{"formula": "TiPdPt", "sg": "P6_3/mmc", "xc": "PET-OMAD-S (machine-learned potential)", "incompressibility [GPa]": 202}
{"formula": "Al2Ga2Sb3As", "sg": "P3m1", "xc": "SevenNet-0 (machine-learned potential)", "incompressibility [GPa]": 48}
{"formula": "SnSSe", "sg": "I2_12_12_1", "xc": "PET-OMAD-S (machine-learned potential)", "incompressibility [GPa]": 16}
{"formula": "Cs2AgAuCd2Se4", "sg": "C2/m", "xc": "SevenNet-0 (machine-learned potential)", "incompressibility [GPa]": 12}
{"formula": "Zn3Au4Sn", "sg": "Im-3m", "xc": "PET-OMat-S (machine-learned potential)", "remark": "doubtful: the cell is unstable against strain in DFT", "incompressibility [GPa]": 86}
{"formula": "KRbMg2As2", "sg": "P4mm", "xc": "PET-OMAD-S (machine-learned potential)", "incompressibility [GPa]": 26}
{"formula": "Y4MnFeZn2C2", "sg": "I4/mmm", "xc": "r2SCAN", "remark": "doubtful", "incompressibility [GPa]": 110}
{"formula": "CaMoO4 (calcium molybdate)", "sg": "I4_1/amd", "xc": "r2SCAN", "incompressibility [GPa]": 80, "measured": "CaMoO4 (I41/a): bulk modulus 83 GPa"}
{"formula": "AlGa4Sb2As3", "sg": "Cm", "xc": "PET-OMAD-S (machine-learned potential)", "incompressibility [GPa]": 57}
{"formula": "Sn3As2Se5S", "sg": "P1", "xc": "PET-OMat-S (machine-learned potential)", "incompressibility [GPa]": 31}
{"formula": "WPt", "sg": "Pmma", "xc": "PET-OMAD-S (machine-learned potential)", "incompressibility [GPa]": 307}
{"formula": "chalcopyrite CuInSe2", "sg": "I-42d", "xc": "r2SCAN", "incompressibility [GPa]": 61, "measured": "bulk modulus 62 GPa (chalcopyrite)"}
{"formula": "ordered Rb0.75K0.25I2", "sg": "Cm", "xc": "r2SCAN", "incompressibility [GPa]": 9}
{"formula": "TaRu2", "sg": "P6_3/mmc", "xc": "PBEsol", "incompressibility [GPa]": 283}
{"formula": "PTeS", "sg": "C2/m", "xc": "PBEsol", "remark": "doubtful: the cell is unstable against strain in DFT", "incompressibility [GPa]": 29}
{"formula": "Zn2Cd2SeTe3", "sg": "C2", "xc": "PBEsol", "incompressibility [GPa]": 48}